DFT results

crystal; symmetry; case; method; remark; result
2H-MoS2; -; S_{i}×, Mo-rich chemical potentials, 24 atoms per supercell, biaxial ε∥ = +0.75% in (0001); PBE+D3(BJ); -; formation enthalpy 4.2 eV
ordered AlAs0.75P0.25; P-43m; V_{Al}×, 32 atoms/cell; r2SCAN meta-GGA; -; "calculated width of the largest electronic gap close to EF 0.991 eV; calculated occupied-unoccupied gap 0.171 eV"
Ba2LaO6Ru; R-3; Ir_{Ru}, 25% Ir doping; optB86b-vdW; doubtful: the moment doesn't fit the electron count, so bands are partly filled on this k-mesh; "calculated width of the largest electronic gap close to EF 0.249 eV; calculated occupied-unoccupied gap 0.000 eV"
Cd3S2Te; Cmc2_1; -; GGA-PBEsol; -; "calculated density 5.304 g/cm3; mean NN distance 2.578 Å; cell parameter a 12.84 Å; cell length b 7.394 Å; lattice constant c 6.976 Å; average nearest-neighbor distance around S (CN = 4) 2.535 Å"